First-principles data

According to r²SCAN, Cu2AuSi in No. 25 has a Fermi-level density of states of 0.28 per eV per atom.

According to r²SCAN, K2Ta3WO12 in No. 166 has a Fermi-level density of states of 0.38 per eV per atom.